First-principles data

Within RPBE//r2SCAN+rVV10, the etch step (*N)2(*NH)SiF + HF(g) + NH3(g) → (*N)(*NH)SiF2 + *NH + NH3(g) (HF breaking the Si-N back bond (to *N), with NH3 as the proton's relay) on (0001) surface of β-Si$_3$N$_4$ terminated by OH (6.0 nm⁻²) and NH (6.0 nm⁻²) (in-plane cell area of 1.50 nm²) (remark: not checked against measurements; a proton is already shared or passed in the adsorbed state; the surface is metastable, as it has a lower form) is found to have a co-adsorption energy of the two reactant molecules (negative if bound) of -0.76 eV.
Within harmonic transition-state theory on r2SCAN+rVV10//rev-vdW-DF2, *MoO$_2$Br → *MoO$_2$ + *Br on Mo$_5$Si$_3$(110) (Si-terminated) (remark: the same calculation in rev-vdW-DF2 missed its lab check on barriers; no saddle, and the path may rise further) is found to have a log10(k$_f$/s⁻¹) at 200 °C of 8.2, a log10(k$_f$/s⁻¹) at 300 °C of 9.0, a log10(k$_f$/s⁻¹) at 400 °C of 9.6 and a log10 k$_b$ (s⁻¹ per site, unit coverages) at 300 °C of 8.9.
Within LDA, a bilayer of α-In2Se3-type In2Te3 (fourfold side down) sliding from AbBcA BaAcB to AbBcA CbBaC stacking (atomic planes listed from the bottom, A/B/C for anions and a/b/c for cations) (remark: not checked against measurements; rough, as the gap is nearly or fully closed; a layer's own planes slip at some shifts, so it may keep its form only by symmetry) is found to have a change in the electrostatic potential discontinuity, top-side minus bottom-side vacuum of -10.1 mV, a switchable 2D polarisation (half the magnitude of the change in vertical dipole per unit area) of 0.045 pC/m and a peak interlayer shear stress (out of AbBcA CbBaC stacking) of 485 MPa.
A C atom (in C8H27HfN4; bonded to 3 H and N; one of 8 alike) of reacted Hf(NMe2)4 (turned into C8H27HfN4 (with H3 from the slab, on O)) on (111) face of TiN with a full O adlayer, one-third H-capped, occupying the positions of the missing next N layer (surface coverage 0.62 nm⁻²) was studied in RPBE ΔSCF on r2SCAN+rVV10 geometries (remark: its lab check passed, but had no case like this; an idealized termination; other products may be lower; the hole is probably overscreened in this small cell), where its binding energy of the C 1s photoemission line (zero at the Fermi level, calibrated using one measured line) equals 287.20 eV.
Within transition-state theory on rev-vdW-DF2//r2SCAN+rVV10, the etch step I2(g) → I (on the site's neighbour I) + I (on the site's neighbour Si), with the surface's Si-Si (the named bond) parted (the first reaction of I2 near the Si-Si chain bond of (*Si)(*SiH)SiI2; once the site has reacted with 1 HI) on Si(110) with a single hydrogen atom chemisorbed on each first-layer silicon atom (in-plane cell area of 1.25 nm²) (remark: r2SCAN+rVV10 missed its lab check on barriers; a barrierless path may exist; a lower path may exist; another bond may react more easily) is found to have a log base 10 of the number of barrier crossings per second per open site from the gas at 250 °C and 1 Torr of -2.4, a log base 10 of the number of barrier crossings per second per open site from the gas at 600 °C and 1 Torr of -0.3, a log10 of the rate constant in s⁻¹ for reaction from the adsorbed state at 25 °C of -6.4, a log10 of the rate constant in s⁻¹ for reaction from the adsorbed state at 250 °C of 1.9 and a log10 of the rate constant in s⁻¹ for reaction from the adsorbed state at 600 °C of 6.3.
Within HSE06 on r2SCAN geometries, an O atom (neighbours Ga at 1.85 Å (which has 4 O), Ga at 1.88 Å (4 O), Ga at 1.89 Å (4 O); 2.5 Å from the defect) at an O vacancy holding one H (charge +1; as H on metal; the missing O was bonded to 3 Ga; nearest metals Ga at 1.8 Å, Ga at 2.0 Å, Ga at 2.5 Å, Ga at 3.4 Å and In at 3.6 Å) in amorphous mixed oxide of indium, gallium and zinc in the atomic proportions 1:4:1 (remark: such values missed their lab check; a learned potential made the glass) is found to have a ¹⁷O NMR quadrupolar coupling parameter C_Q of 5.47 MHz and an electric field gradient asymmetry parameter of 0.27.
Within binary-encounter-Bethe (BEB) theory on G0W0 levels//ωB97X-D3(BJ), gaseous SnCl(OH)2 (name: chlorodihydroxotin) (remark: not checked against measurements) is found to have an incident electron energy at maximum ionization cross section of 76 eV.
V_As+N near the interface of Al$_2$O$_3$ and As-terminated GaAs(001) (top interface Al$_2$O$_3$/GaAs(001) with As termination, no. 1, 0.7 Å on the GaAs side) was studied in HSE06 (remark: one site in one model; includes a wider rearrangement of the stack; the defect moves or rebonds away from this site; not checked against measurements), where its final-minus-initial energy of the passivation reaction, exchanging atoms with molecular N$_2$, at E$_F$ = E$_v$ + E$_g$/2 of GaAs equals -1.62 eV and its passivation reaction energy (negative if exothermic) from NH$_3$, releasing 3/2 H$_2$, Fermi level at mid-gap of GaAs equals -0.51 eV.
Within RPBE on r2SCAN geometries, Co migration by the vacancy mechanism in Ru2Al3 (I4/mmm) (on Al's site, paired with a vacancy of Al) (remark: not checked against measurements) is found to have a vacancy–solute binding energy, positive for attraction of 0.17 eV.
Within r2SCAN+rVV10 with HSE06 band edges, Sc$_{\mathrm{Mo}}$ in 2H-molybdenum(IV) selenide (dopant-favourable growth limit, (Δμ_Sc, Δμ_Mo) = (-4.95, -2.27) eV with respect to the elements) (remark: not checked against measurements) is found to have a formation energy in the 0 charge state with the Fermi level at the valence band maximum of 2.48 eV, a formation energy in the -1 charge state with the Fermi level at the valence band maximum of 2.82 eV, a formation energy in the -2 charge state with the Fermi level at the valence band maximum of 3.62 eV, a formation energy in the -3 charge state with the Fermi level at the valence band maximum of 4.92 eV and a midgap formation energy of 2.12 eV.
HCO adsorbed on CH$_2$CHCH$_2$-precovered Ir(211) with 1.8 CH$_2$CHCH$_2$ per nm² (A = 1.09 nm²) was studied in rev-vdW-DF2, where its net Bader charge of the adsorbate equals -0.38 e, its ΔΦ$_{ads}$ equals 0.12 eV and its highest-frequency harmonic mode of the adsorbate equals 2847 cm^-1.
Within r2SCAN ΔSCF on r2SCAN+rVV10 geometries, a Cl atom (bonded to Al, and to Al of the surface; Cl-Al 2.39 Å, Cl-surface Al 2.24 Å) of intact adsorbed AlCl3 on AlN(0001) with 3/4 ML of F (1 ML = one per top-layer Al atom) (surface coverage 1.00 nm⁻²) (remark: not checked against measurements; the slab has an unscreened polarization field; partly dissociated, with a bond stretched by over 18%; at best metastable, as a reacted form is lower; a bond of the surface opens) is found to have an E$_B$(Cl 2p3/2) − E$_B$(Cl 2p3/2, Cl bonded to Al in AlCl$_3$ gas) of -0.74 eV, an initial-state contribution to the Cl 2p3/2 core-level shift relative to Cl bonded to Al in gas-phase AlCl$_3$ of 0.68 eV and a Cl 2p3/2 BE shift due to final-state effects, referenced to Cl bound to Al in AlCl$_3$ vapor of -1.42 eV.
the reaction Zr(CH3O)(MeCp)2(CH3)(g) + 2 [Al(N(CH3)2)3]2(g) → ZrAl3(s) + Al(MeCp)(g) + 7/6 cyclo[C(CH2)CHCHCHCH](g) + 12 CH3NCH2(g) + CO(g) + 9 H2(g) was studied in r2SCAN+rVV10//rev-vdW-DF2 (remark: this method missed its lab check, putting depositions too far uphill), where its electronic contribution to the reaction energy equals 30.11 eV, its reaction free energy ΔG(T = 200 °C, p$_i$ = 1 bar for each gas) equals 11.73 eV, its reaction free energy ΔG(T = 300 °C, p$_i$ = 1 bar for each gas) equals 8.53 eV and its reaction free energy ΔG(T = 400 °C, p$_i$ = 1 bar for each gas) equals 5.33 eV.
Ag$_{\mathrm{Ga}}$ in ZnInGaO$_4$ (IGZO) (R3m, #160) (ordered model, charge q = 0, n$_{def}$ = 1×10²⁰ cm⁻³) was studied in PBEsol (partly with r2SCAN force constants) + T-matrix and Boltzmann transport (remark: the same calculation in r2SCAN missed its lab check; the real, disordered material conducts heat much less well), where its average defect scattering rate of 0.5 THz phonons from mass contrast alone equals 0.0020 ns⁻¹, its average defect scattering rate of 1 THz phonons from mass contrast alone equals 0.033 ns⁻¹, its average defect scattering rate of 1.5 THz phonons from mass contrast alone equals 0.20 ns⁻¹, its average defect scattering rate of 2 THz phonons from mass contrast alone equals 0.58 ns⁻¹, its average defect scattering rate of 3 THz phonons from mass contrast alone equals 1.6 ns⁻¹ and its average defect scattering rate of 4 THz phonons from mass contrast alone equals 16 ns⁻¹.
Within ωB97X-D3(BJ), the encounter complex of CoCl$_2$ and SiH$_2$Cl$_2$ en route to the oxidative-addition product Co(SiH$_2$Cl)Cl$_3$ in the gas phase (multiplicity = 4) is found to have a d(Si–Cl) for the bond broken by the reaction of 2.11 Å, a Mayer bond order (MBO) of the Si–Cl bond cleaved during the reaction of 0.94, a Co-Si internuclear distance for the bond formed in going from reactants to products of 3.54 Å, a Co-Si MBO (bond formed on reaction) of 0.00, a Co-Cl internuclear distance for the bond formed in going from reactants to products of 2.45 Å and a Co-Cl MBO (bond formed on reaction) of 0.38.
Within optB86b-vdW on r2SCAN geometries, Bi substituting for Al in tetragonal niobium trialuminide (NbAl₃) (I4/mmm) (lowest-energy inequivalent site) (remark: not checked against measurements) is found to have a heat of solution of bismuth (references: bulk Bi and bulk Al) of 2.31 eV.
An O atom (bonded to 1 In and 2 Ga at 1.86 to 2.04 Å) in amorphous indium gallium oxide with an atomic In:Ga ratio of 1:5 (defect-free, melt-quenched sample 7) was studied in HSE06 on r2SCAN geometries (remark: such values missed their lab check; a learned potential made the glass), where its ¹⁷O NMR quadrupolar coupling parameter C_Q equals 5.41 MHz.
Within r²SCAN, B$_{\mathrm{Be}}$-V$_{\mathrm{Be}}$ in wurtzite beryllium monoxide (P6$_3$mc, #186) (minimum-energy configuration at every charge state) (remark: not checked against measurements) is found to have a defect relaxation volume in charge state -1 at E$_F$ = E$_{VBM}$ of 0.7 Å³, a relaxation volume ΔV$_{rel}$ of the -1 charge state, Fermi energy at the conduction band edge of -7.2 Å³, a change in formation energy per unit tensile biaxial strain in the (001) plane for charge state -1 with the Fermi level at the valence band maximum of -70 meV/%, a strain derivative of the defect formation energy for uniaxial stress along [100] (tensile strain positive), charge state -1, E$_F$ at the VBM, minimum over defect orientations of -29 meV/% and a formation energy change per unit tensile strain under [100] uniaxial stress, highest value over orientations, q = -1, E$_F$ at the valence band maximum of -25 meV/%.
The band of the O-H stretch of weakly hydrogen-bonded OH bonded to Si (the higher in wavenumber of 2 such; one mode per cell) at the reacting site after the step O-Ru(C5H5)* + H2O + H2O → O-Ru(OH)* + CpH + H2O (earlier: RuCp2 binds at O-H and loses Cp as CpH) on α-cristobalite SiO2(101) with 4.9 single silanols per nm² (1.6 nm² cell) was studied in r2SCAN+rVV10 (remark: the product may have lower forms), where its mean bond distance of the stretching bonds equals 0.965 Å, its longitudinal Cartesian force constant between the bonded atoms equals 48.6 eV/Å² and its hydrogen-bonded H···O separation equals 2.54 Å.
Zn on Al's site next to interstitial Cu in α-Al2O3 (R-3c) (charge +1, spin 1/2, about C1 symmetry, nucleus: O with 4 Al at 1.93 to 2.08 Å and 1 Cu at 1.96 Å, 1.96 Å from the atom with the most spin) was studied in r2SCAN on HSE06 geometries (remark: in a test radical the isotropic part was over 25% off the all-electron value), where its Fermi contact hyperfine coupling a$_{iso}$ of ¹⁷O equals -36.9 MHz and its ¹⁷O dipolar hyperfine coupling T (A∥ = a$_{iso}$ + 2T) equals -16.7 MHz.
Within r²SCAN, an H atom (neighbours Ga at 1.61 Å (which has 3 O), Ga at 2.03 Å (4 O); nearest O at 2.61 and 2.63 Å) at an O vacancy holding one H (charge 0; as H on metal; the missing O was bonded to 3 Ga; nearest metals Ga at 2.0 Å, Ga at 2.0 Å, Ga at 2.1 Å, Ga at 3.2 Å and Ga at 3.4 Å) in amorphous Ga-Zn oxide (Ga:Zn = 5:1) (remark: not checked against measurements; a learned potential made the glass; it may ionize in a larger cell; this form is never the stable one in HSE06) is found to have a Fermi contact term of the ¹H hyperfine interaction of 25.8 MHz, a weakest principal hyperfine coupling to the hydrogen-1 nucleus of 18.2 MHz, a middle eigenvalue of the ¹H hyperfine matrix (ordered by magnitude) of 19.0 MHz and a ¹H hyperfine coupling tensor principal component (largest in magnitude) of 40.2 MHz.
Within transition-state theory on PBEsol with r2SCAN+rVV10's prefactor, an isolated Y adatom on Pt(100) (remark: the same calculation in r2SCAN+rVV10 missed its lab check on barriers; the prefactor is assumed, and may be tenfold off) is found to have a rate constant k$_{ex}$(25 °C) per path for exchange with a surface atom of 7e-05 s⁻¹, a rate constant k$_{ex}$(100 °C) per path for exchange with a surface atom of 0.15 s⁻¹, a rate constant k$_{ex}$(250 °C) per path for exchange with a surface atom of 920 s⁻¹ and a rate constant k$_{ex}$(400 °C) per path for exchange with a surface atom of 120000 s⁻¹.
An O atom (bonded to 2 In and 2 Zn; 3.36 Å from the defect) at an O vacancy (charge 0; the missing O was bonded to 2 In and 2 Zn; nearest metals In at 1.5 Å, Zn at 1.8 Å, Zn at 2.2 Å, Ga at 3.0 Å and In at 3.1 Å) in amorphous mixed oxide of indium, gallium and zinc in the atomic proportions 1:1:4 was studied in LAK on r2SCAN geometries (remark: such values missed their lab check; a learned potential made the glass), where its ¹⁷O NMR quadrupolar coupling parameter C_Q equals 1.41 MHz.
the decomposition of adsorbed SiH$_3$N(CH$_3$)$_2$ to adsorbed SiH$_2$N(CH$_3$)$_2$ and adsorbed H on silicon-terminated C54 TiSi$_2$(111) with 13.2 preadsorbed fluorine atoms per square nanometer (A = 1.36 nm²) was studied in rev-vdW-DF2 (remark: the layer has a lower arrangement that the search missed; the barrier may be too high, as the path starts above the reactants' lowest state; the surface itself rearranges; counts from the reactant's rearranged layer; the top may be too high, as its layer is in a higher form than the reactant's; the search may have missed a lower arrangement of the layer; may include a further rebuilding of the surface; the layer is metastable), where its Si-H bond length in the transition state (breaking bond) equals 1.92 Å, its imaginary frequency of the transition state (magnitude, rigid slab) equals 454 cm^-1, its net adsorbate charge at the transition state from Bader analysis equals -0.02 e and its ZPE correction to the forward barrier equals -0.11 eV.